Formula & Case & Theory & Remark & Result \\
\hline
clean β-Si$_{3}$N$_{4}$(0001) slab & N atom (bonded to 2 C, and to Si of the surface) of intact adsorbed pyridine, surface concentration Γ = 0.67 nm⁻² & PBEsol ΔSCF on r2SCAN+rVV10 geometries & its lab check passed, but had no case like this; the surface is metastable, as it has a lower form & core-level N 1s binding energy (from the vacuum level of the adsorbate-free surface, calibrated to one measured line) 403.85 eV; core-level N 1s binding-energy shift (relative to the substrate's own line) 1.04 eV \\
SiO$_{2}$ (amorphous, 4.1 surface OH per nm²) & N atom (in C5H15N2Si; bonded to 2 C and Si) of the adsorbed product of the step O-H* + SiMe2(NMe2)2 → O-SiMe(NMe2)2* + CH4, surface concentration Γ = 0.69 nm⁻² & PBEsol ΔSCF on r2SCAN+rVV10 geometries & its lab check passed, but had no case like this; one small patch, and a learned potential made the glass; the surface is metastable, as it has a lower form; the product may have lower forms & core-level N 1s binding energy (from the vacuum level of the adsorbate-free surface, calibrated to one measured line) 404.03 eV \\